* ordered In₀.₈Ga₀.₂P(112̄0) surface [R3m, No. 160], 6.2-Å-thick slab: GGA-PBE avg. NN distance r_NN 2.499 Å, vertical distance between the film's topmost and bottommost nuclei 4.691 Å, minimum atomic pair distance r_min 2.340 Å
* Ru₂HfSrGe₂(100) surface [Pmn2₁, No. 31], 8.8-Å-thick slab: GGA-PBE avg. NN distance r_NN 2.551 Å, vertical distance between the film's topmost and bottommost nuclei 7.623 Å, minimum atomic pair distance r_min 2.415 Å
* chalcopyrite copper indium sulfide [I4̄2d, No. 122], Ni incorporated on the Cu sublattice, substituted fraction x = 1/8: revPBE (remark: doubtful: it includes the strain energy of another functional's geometry) ΔE_sub 0.55 eV
* ordered Ga₀.₅Al₀.₅Sb(112̄0) surface [R3m, No. 160], 6.6-Å-thick slab: r²SCAN (remark: doubtful: it includes the strain energy of another functional's geometry) surface formation energy 0.64 J/m²
* ordered Sn₀.₅Ge₀.₅(0001) surface [R3̄m, No. 166], 7.1 Å slab, dangling bonds saturated with H: GGA-PBEsol centre-to-centre vertical distance between the film's highest and lowest atoms other than hydrogen 4.124 Å, minimum interatomic distance excluding H atoms 2.447 Å
* Zr3TiTe4P2, sheet: GGA-PBEsol avg. NN distance r_NN 2.660 Å, z_max − z_min of the atomic positions 6.598 Å, unit-cell edge length a 3.728 Å, b 6.461 Å, average distance d_avg from Ti to the 6 nearest atoms 2.648 Å, average distance d_avg from Zr to the 6 nearest atoms 2.734 Å
* Hf2CSn MAX phase [P63/mmc], neutral Sn vacancy, 32-atom cell: LAK (remark: doubtful) DOS within ~0.4 eV of E_F 0.389 states/eV per atom
* Mo₃KSe₃ [P6₃/m, No. 176], P incorporated on the Se sublattice, substituted fraction x = 1/12: r2SCAN+D3(BJ)-ATM (remark: doubtful) ΔE_sub 0.73 eV